Calculated properties

bare wurtzite ZnO(10-10), surface Zn atom (bonded to 3 O, and to N of the adsorbate; 0.3 Å above the adsorbate-free surface's top heavy atom) beside the adsorbed product of the step SiH3* → SiH2* + H* (earlier: SiH3(NiPr2) dissociates at its bond to NiPr2), coverage 0.75 per nm² by r²SCAN+rVV10 (remark: the product may have lower forms) → shortest bond length Zn-O 1.98 Å, longest bond length Zn-O 2.17 Å, bond length Zn-N (to the adsorbate) 2.11 Å